Calculated properties

| crystal | case | method | peak pull-back force F_max(O) [eV/Å] | O rise at F_max [angstrom] | polar emission angle as the O comes clear of the surface [degrees] | lateral KE of the ejected O as it comes clear [eV] | kinetic energy of the substrate when O clears the surface [eV] | maximum atomic displacement in the slab as the O atom clears the surface [angstrom] |
|---|---|---|---|---|---|---|---|---|
| initially bare Ru(10-10), then modified (added O: 13.1 per nm²) | recoil ejection of O from the surface, kick along the outward normal to the O atom, which has 2 O-Ru bonds to the surface and is outermost, 0.92 nm² cell at 0 K, one trajectory after a recoil of 5.101 eV | r2SCAN molecular dynamics | 5.24 | 0.53 | 10 | 0.01 | 0.19 | 0.12 |